{"compound": "O-site N dopant in amorphous InGaZnO (In/Ga/Zn = 1/2/1)", "system": "at an O site with original Ga–O bond lengths of 1.82, 1.85 and 2.09 Å", "method": "HISS", "remark": "a learned potential made the glass; not checked against measurements, and a related check on crystals missed; a single hole may be bound too weakly; one site in one model; includes a lasting rearrangement of the glass", "effective correlation energy U [eV]": -0.44}
{"compound": "an interstitial O2 molecule in amorphous InGaZnO4 (cooled at 3 K/ps)", "system": "at a site beside a void where it rests at charge 0 as a triplet O2 molecule, with O bonded to no metal, and O bonded to no metal", "method": "r²SCAN", "remark": "a learned potential made the glass; not checked against measurements, and a related check on crystals missed; one site in one model", "effective correlation energy U [eV]": 0.17}
{"compound": "an interstitial O2 molecule in amorphous In-Ga-Zn oxide (In:Ga:Zn = 1:4:1)", "system": "at a site beside a void where it rests at charge 0 as a triplet O2 molecule, with O bonded to no metal, and O bonded to no metal", "method": "HSE06", "remark": "a learned potential made the glass; not checked against measurements, and a related check on crystals missed; one site in one model", "effective correlation energy U [eV]": 0.46}
{"compound": "O-site N dopant in amorphous InGaZnO (In/Ga/Zn = 2/3/1)", "system": "in place of an O atom that had two Ga neighbors at 1.81 and 1.87 Å and one In neighbor at 2.25 Å", "method": "r²SCAN", "remark": "a learned potential made the glass; not checked against measurements, and a related check on crystals missed; a single hole may be bound too weakly; one site in one model", "effective correlation energy U [eV]": -0.23}
{"compound": "an N vacancy near the interface of SiO2 on GaN(1-100)", "system": "3.4 Å into the GaN from interface 2, at a site bonded to 4 Ga", "method": "r²SCAN", "remark": "one site in one model; the same calculation in HSE06 missed its lab check", "effective correlation energy U (charge +2) [eV]": -0.06, "effective correlation energy U (charge +1) [eV]": 2.31, "effective correlation energy U (charge 0) [eV]": 0.21}
{"compound": "interstitial molecular O2 in amorphous gallium zinc oxide (Ga:Zn = 1:2)", "system": "site beside a cavity, triplet O2 when q = 0, no metal–O bond at either end", "method": "r²SCAN", "remark": "a learned potential made the glass; not checked against measurements, and a related check on crystals missed; one site in one model; includes a lasting rearrangement of the glass", "effective correlation energy U [eV]": -0.16}
{"compound": "self-trapped holes (a peroxide at charge +2) in amorphous In-Ga-Zn oxide (In:Ga:Zn = 4:1:1)", "system": "on atoms within a few Å of an O site at the top of the valence band, originally bonded to Ga at 1.83 Å, Zn at 1.94 Å, Zn at 2.10 Å, In at 2.17 Å", "method": "HSE06", "remark": "a learned potential made the glass; not checked against measurements, and a related check on crystals missed; a single hole may be bound too weakly; one site in one model; includes a lasting rearrangement of the glass; a lower form of another sort isn't counted", "effective correlation energy U [eV]": -1.05}
{"compound": "Si vacancy near the pseudomorphic Si0.75Ge0.25/Si(001) interface", "system": "Si side of interface 1, 0.7 Å in, site bound to 4 Si", "method": "TASK", "remark": "one site in one model; a nearby site is lower; a lower state of another sort isn't counted; the same calculation in HSE06 missed its lab check", "effective correlation energy U (charge +1) [eV]": 0.08, "effective correlation energy U (charge 0) [eV]": 0.61, "effective correlation energy U (charge -1) [eV]": -0.02}